Q: What does r2SCAN give for orthorhombic CaSiN2?
A: The bulk modulus B is 147 GPa.